Simulation summary

| Formula | Case | Method | Remark | Result |
|---|---|---|---|---|
| reaction Si2* → 2 Si* on Si-terminated tetragonal MoSi2(112) | - | rev-vdW-DF2 | the saddle has no imaginary mode on a rigid slab; the surface itself rearranges | Si–Si separation in the transition state of the bond undergoing scission 3.25 Å; total net Bader charge of the adsorbed species in the TS geometry 0.16 e; ZPE correction to the forward barrier -0.02 eV |
| dissociation of adsorbed Si2H6 into 2 adsorbed SiH3 on Mo(110) at a Si precoverage of 10.7 nm⁻² | lateral cell area: 1.12 nm² | rev-vdW-DF2 | - | Si–Si separation in the transition state of the bond undergoing scission 2.52 Å; rigid-slab imaginary frequency at the first-order saddle point, given as a positive number 223 cm⁻¹; total net Bader charge of the adsorbed species in the TS geometry 0.03 e; ZPE correction to the forward barrier -0.02 eV |
| SiCl2SiCl3* fragmentation step giving SiCl3* + SiCl2* on a CoSi(100) slab with an Co/Si mixed termination | - | rev-vdW-DF2 | the saddle has no imaginary mode on a rigid slab; the barrier may be far too high, as the path may not begin at the reactant's lowest pose | Si–Si separation in the transition state of the bond undergoing scission 2.76 Å; total net Bader charge of the adsorbed species in the TS geometry -0.27 e; ZPE correction to the forward barrier -0.02 eV |
| the reaction Si2H6* → 2 SiH3* on Ni-terminated δ-Ni2Si(100) (axes b < a < c) | - | rev-vdW-DF2 | an earlier saddle may be higher; it probably has a faster way to split | Si–Si separation in the transition state of the bond undergoing scission 3.29 Å; rigid-slab imaginary frequency at the first-order saddle point, given as a positive number 172 cm⁻¹; total net Bader charge of the adsorbed species in the TS geometry 0.15 e; ZPE correction to the forward barrier 0.04 eV |